First-principles data

A surface O atom (bonded to 5 Al; 2.2 Å below the adsorbate-free surface's top heavy atom; one of 2 alike) beside reacted CF3COOH (split into C2F3O2 (on Al) and H (on O)) on bare alpha-Al<sub>2</sub>O<sub>3</sub> (0001) (coverage 0.73 × 10¹⁴ cm⁻²) was studied in r2SCAN+rVV10 (remark: other products may be lower), where its d<sub>min</sub>(O–Al) equals 1.88 Å and its O-Al bond length (max) equals 2.09 Å.

an O vacancy with 2 La occupying the place of 2 neighboring Hf in the interfacial region of amorphous HfO<sub>2</sub> on amorphous In<sub>2</sub>O<sub>3</sub> (in the amorphous HfO<sub>2</sub>, 0.0 Å away from interface 1) was studied in HISS (remark: one site in one model; shallow levels aren't counted; the defect moves or rebonds away from this site), where its most stable defect charge state with the Fermi energy at the amorphous In<sub>2</sub>O<sub>3</sub> valence-band edge equals 2 e and its stable defect charge for the Fermi level at the bottom of the conduction band of amorphous In<sub>2</sub>O<sub>3</sub> equals 0.00 e.

the gas-phase reaction Hf(OMe)4 + H2O → Hf(OH)(OMe)3 + MeOH was studied in transition-state theory on CCSD(T)//PBE0-D3(BJ) (remark: not checked against measurements; the saddle lies below the separated products; the reactants first form a complex; the barrier from the reactants' complex may be much higher), where its common logarithm of the pseudo-unimolecular rate constant in s⁻¹ at 200 °C with the co-reactant at 100 Pa equals 3.4, its common logarithm of the pseudo-unimolecular rate constant in s⁻¹ at 300 °C with the co-reactant at 100 Pa equals 3.4 and its common logarithm of the pseudo-unimolecular rate constant in s⁻¹ at 400 °C with the co-reactant at 100 Pa equals 3.5.

Within r2SCAN on r2SCAN+rVV10 geometries, a Hf atom (in Cl2Hf; bonded to 2 Cl, and to 3 N of the surface) of reacted HfCl4 (split into Cl2Hf (on N and Si) and 2 × Cl (on Si)) on bare β-Si<sub>3</sub>N<sub>4</sub> (10-10) surface (coverage 0.76 × 10¹⁴ cm⁻²) (remark: other products may be lower) is found to have a ground-state Bader charge of Hf of 2.32 e.

Within ωB97M-V/SMD//B3LYP-D4, the intermediate in the aqueous cleavage of the Al-O bond of Al(OH)2(H2O)-OSi(OH)3 (a cluster model of a silicate of Al) by HBr (3 further explicit waters, etchant at 1 mol/L, its parts already together, a path on which the metal first binds the new group; at this point: with the bond whole and a new group other than water on the metal) is found to have a bond order (Wiberg) of the Al–O linkage to the departing fragment of 0.33, an IAO charge on the central Al atom of 1.37 e, an IAO charge q(O) of the leaving atom of -0.87 e and a Wiberg bond order of the new Al–Br bond of 0.59.

Chlorotrimethylsilane adsorbed on amorphous HfO<sub>2</sub> surface bearing 6.7 OH groups per nm² (1.19 nm² surface unit cell) was studied in transition-state theory on rev-vdW-DF2//r2SCAN+rVV10 (remark: not checked against measurements; one patch of a glass that a learned potential made), where its Arrhenius parameter E<sub>a</sub> of molecular desorption at 250 °C equals 0.61 eV, its log10 of the molecular desorption rate constant in s⁻¹ at 150 °C equals 9.1, its log10 of the molecular desorption rate constant in s⁻¹ at 250 °C equals 10.5, its log10 of the molecular desorption rate constant in s⁻¹ at 350 °C equals 11.4 and its log10 of the molecular desorption rate constant in s⁻¹ at 450 °C equals 12.0.

Ti migration by the interstitial mechanism in NiSi [Pnma] (axes b < a < c) was studied in optB86b-vdW on r2SCAN geometries (remark: not checked against measurements), where its diffusion barrier along [010] equals 2.35 eV, its migration barrier within the (001) plane equals 2.35 eV, its migration barrier in all three dimensions equals 2.39 eV, its dissolution energy of Ti at the rate-limiting saddle point (reference: bulk titanium) equals 4.01 eV, its relative energy of the true interstitial configuration, referenced to the most stable configuration with the atom on a host site equals 1.36 eV and its activation energy for migration as a true interstitial, with no stop on a host atom's site equals 1.04 eV.

Within ωB97M-V//ωB97X-D3(BJ), the gas-phase dissociation Co(acac)2⁻ → Co(acac)⁻ + acac (acac: acetylacetonato) (remark: not checked against measurements; the double hybrid and the other functionals disagree; a ground state's spin is unsure) is found to have a fragmentation energy at 0 K of 4.27 eV.

Within B3LYP-D4/C-PCM, the second intermediate in the aqueous cleavage of the Si-O bond of Si(OH)3-OAs(OH)2 (a cluster model of arsenic-doped oxide) by water (helped by H3PO4) (3 further explicit waters, etchant at 1 mol/L, associative path; at this point: adduct) is found to have a Si-O bond distance (bond to the leaving group) of 1.911 Å.

A free-standing 1.07 nm diameter [110] nanowire of RhSi [P213] (46 atoms per repeat, as Rh23Si23) was studied in r2SCAN (remark: not checked against measurements), where its energy per atom relative to the bulk crystal at 0 K equals 0.580 eV per atom and its energy relative to bulk, normalised to the nominal surface area (T = 0 K) equals 1.93 J/m2.

A Ga atom (bonded to 5 O; 3.96 Å from the defect) at an O vacancy (charge +2; the missing O was bonded to 4 In; nearest metals In at 2.3 Å, In at 2.3 Å, In at 2.6 Å, In at 2.6 Å and In at 3.3 Å) in amorphous In-Ga-Zn oxide (In:Ga:Zn = 4:2:3) was studied in r2SCAN (remark: not checked against measurements; a learned potential made the glass; without the cell's charged background, about 0.2 eV higher per unit of positive charge; with the core hole its sign may differ), where its initial-state ΔBE(Ga 1s) vs. the Ga mean in the defect-free film equals 0.01 eV and its change in the atom's initial-state Ga 1s binding energy on introducing the defect equals 0.16 eV.

Cr (single atom) / free-standing 1L h-BN with tetravacancy (1 B + 3 adjacent atoms missing) (at the relaxed adatom position) was studied in r2SCAN+rVV10 (remark: this method missed its lab check), where its d<sub>⊥</sub> from the sheet mid-plane equals 0.00 Å.

The reaction O-H* + InMe3 → O-InMe2* + CH4 (first ligand exchange) on hydroxylated MgO(111), with 13.1 bridging OH per nm² (0.91 nm² cell) was studied in r2SCAN+rVV10, where its zero-point energy correction to the activation barrier from the adsorbed state equals -0.15 eV, its ZPE(TS) − ZPE(separated reactants) equals -0.11 eV, its ZPE correction to the pre-reaction adsorption energy equals 0.04 eV and its ΔE<sub>ZPE</sub> of reaction, separated products minus separated reactants equals -0.02 eV.

Within ωB97M(2) with measured sublimation enthalpies, the reaction MoOF4(g) + 2 H2O(g) → Mo(s) + 3/2 O2(g) + 4 HF(g) (remark: the same calculation in ωB97M-V missed its lab check) is found to have an enthalpy of reaction at 298 K of 7.55 eV.

ZnO:Ti (P63mc, [Ti] = 1.2×10²¹ cm⁻³, 2.78% of Zn sites) (periodically doped with neutral impurities, r2SCAN cell parameters from before doping, excluding SOC) was studied in TASK on r2SCAN geometries (remark: not checked against measurements; dopant states pin the Fermi level, so the carrier count is an estimate), where its total magnetic moment per dopant equals 0.34 μ_B, its local magnetic moment of Ti equals 0.30 μ_B and its magnetic moment μ<sub>NN</sub> on the neighbors of Ti equals -0.04 μ_B.

the gas-phase dissociative ionization e⁻ + Mo(NtBu)Me2 → Mo(NtBu)Me⁺ + CH3 + 2 e⁻ was studied in PBE0-D3(BJ)//ωB97X-D3(BJ) (remark: not checked against measurements), where its thermochemical threshold at 0 K equals 8.91 eV.

RhAl [Pm-3m] (0.2 at.% excess Al) was studied in r2SCAN + dilute-defect thermodynamics (remark: this method missed its lab check on diffusion in compounds; a lower path may exist), where its E<sub>a</sub> = E<sub>f</sub> + E<sub>m</sub> for diffusion by the Al interstitial mechanism at 300 °C, effective value equals 7.38 eV.

Within r2SCAN+rVV10, lone zinc atom on a free-standing one-layer 1H-WSe<sub>2</sub> membrane with one vacant Se column (two Se atoms missing) (remark: not checked against measurements; assumes that the spin changes freely) is found to have a through-sheet diffusion barrier from where the atom lands of 1.89 eV.

the elementary step CH<sub>2</sub>OH* → HCHO* + H* on β-Mo<sub>2</sub>N(001) (Mo/N termination) was studied in harmonic transition-state theory on rev-vdW-DF2 (remark: this method missed its lab check on barriers; the program warned about an electronic state), where its log10(k<sub>f</sub>/s⁻¹) at 200 °C equals 8.4, its log10(k<sub>f</sub>/s⁻¹) at 300 °C equals 9.1 and its log10(k<sub>f</sub>/s⁻¹) at 400 °C equals 9.7.

Ti at the Σ11 [1-10] symmetric tilt grain boundary with (113) boundary plane in fcc Ir (taking the place of iridium atoms, 1.17 solute atoms per square nanometre) was studied in r2SCAN + Landauer transport (remark: this method missed its lab check on pure metals' clean boundaries; the solute hardly binds there; the solute's site lies off the boundary plane; may not be converged), where its increase in resistance-area product over the clean boundary equals 0.084 fΩ m², its AR equals 0.368 fΩ m², its R̄ equals 42.9 % and its area-normalised Landauer conductance, G/A equals 1.164 ×10¹⁵ S/m².

The band of the Si-Si stretch of SiH bonded to two Cl and Si (mixed with the motion of the slab's own bonds; symmetric Si-Cl stretch of Cl bonded to Si; one mode per cell) at the reacting site after the step SiH2Cl2(g) → SiHCl2* + H* (at the two atoms of one dimer (bare Si and bare Si)) on clean Si0.25Ge0.75(001)-2×1 (2.5 nm² supercell) was studied in rev-vdW-DF2 (remark: the product may have lower forms), where its mean internuclear distance r of the bonds taking part in the stretch equals 2.327 Å.

Within r2SCAN on r2SCAN+rVV10 geometries, a surface C atom (bonded to 3 H, and to C of the adsorbate; 0.3 Å below the adsorbate-free surface's top heavy atom) beside reacted acetic acid (turned into C3H7O2 (with CH3 from the slab, on Si)) on amorphous SiO2 with 2.1 OSiMe3 and 2.1 OH per nm² (coverage 0.69 × 10¹⁴ cm⁻²) (remark: one small patch, and a learned potential made the glass; the surface is metastable, as it has a lower form; other products may be lower) is found to have a ground-state Bader charge of C of 0.01 e and a Bader charge on C in the core-hole state, including the charge of the hole of -1.09 e.

Within r2SCAN-D4//PBE0-D3(BJ), the gas-phase reaction Mo(CH2CHCHCH2)3 → Mo(CH2CHCHCH2)2 + CH2CHCHCH2 (remark: not checked against measurements; a ground state's spin is unsure) is found to have a ΔH<sub>r</sub>(T = 298 K) of 157.7 kJ mol⁻¹.

Within r2SCAN, an O atom (bonded to 1 Ga and 3 Zn; to 1 In and 2 Zn without the defect; 3.80 Å from the defect) at interstitial H (charge -1; as a hydroxyl; nearest metals Zn at 2.4 Å, In at 2.7 Å, Ga at 3.0 Å, Zn at 3.4 Å and Zn at 4.0 Å) in low-density a-InGaZnO<sub>4</sub> (ρ = 4.75 g/cm³) (remark: such values missed their lab check; a learned potential made the glass; metals trap two of the electrons, and in HSE06 such forms are almost never as stable as charge +1; includes a lasting rearrangement of the glass) is found to have a ¹⁷O quadrupolar coupling constant C_Q of 3.82 MHz and an electric-field-gradient (EFG) asymmetry η of 0.80.